Calculated properties

According to HSE06, Ga3Al2P4Sb [Cm, No. 8] (remark: doubtful: the result may owe much to the strain of another method's geometry) has a theoretical band gap of 0.39 eV.
At the r²SCAN level, Zn substituting for Fe in TaFePt2 [P4/mmm] (1 in 8) (remark: doubtful: it includes the strain energy of another functional's geometry) shows a substitution energy of 0.58 eV.